Simulation summary

BaAu₃In in I4mm, No. 107 | vdW-DF3-opt2 | average volume per atom: 25.5 Å^3/atom